Computed values

Experiment gives HgS (P3221) a C11 of 35.36 GPa (α (cinnabar), single crystal, constant electric field), a C12 of 7.02 GPa (α (cinnabar), single crystal, constant electric field), a C13 of 8.66 GPa (α (cinnabar), single crystal, constant electric field) and a C33 of 50.92 GPa (cinnabar, single crystal). rev-vdW-DF2 gives cinnabar (HgS) in P3221 a shear modulus (Hill average) of 13.74 GPa, a Young's modulus (Hill average) of 34.32 GPa, an elastic constant C11 of 38.04 GPa, an elastic constant C12 of 9.01 GPa, an elastic constant C13 of 16.58 GPa and an elastic constant C33 of 49.05 GPa.
MS2 gives Ge3N4 in P31c a theoretical band gap of 2.55 eV.
In the lab, AlSb (F-43m) shows a band gap of 1.65 eV (indirect). PW91 gives B3 AlSb a theoretical band gap of 1.24 eV.
r2SCAN meta-GGA predicts that NbO5Ta in Pm (remark: doubtful: it includes the strain energy of another functional's geometry) has an energy of formation of -3.01 eV/atom.
DFT (PBEsol) gives C4TaZr3 in Pm-3m an energy of formation of -0.88 eV/atom.
DFT (PBEsol) gives C5Hf4W in R-3m an energy of formation of -0.81 eV/atom.
GFN1-xTB (tight binding) gives GeSn in C2/m (+1.5% equibiaxial strain in (010)) a volume of 20.3 Å³/atom.
DFT (PBEsol) gives BaO6SrTi2 in P4/mmm (uniaxially strained by -1.5% along [001]) a lattice constant a of 3.956 Å, a lattice constant c of 7.759 Å, a density of 5.697 g/cm³, a mean distance to the nearest neighbour of 2.112 Å, a shortest distance from Ba to its first shell of neighbours of 2.797 Å and a longest distance from Ba to its first shell of neighbours of 2.817 Å.
PET-OMat-S (machine-learned potential) predicts that AgZn in Pm-3m (fixed AgCd cell) has a bulk modulus of 26 GPa.
DFT (PBEsol) predicts that zincblende InP (uniaxially strained by -1.5% along [110]) has an energy relative to the unstrained cell of 1.619 meV/atom and a uniaxial stress, positive in tension of -1.351 GPa.
r2SCAN0 gives O5TaV in P2/m a theoretical smallest direct gap of 3.216 eV.
PBE+U predicts that Cd2Mn2O9Ta2 in P-3c1 has a volume of 12.8 Å³/atom.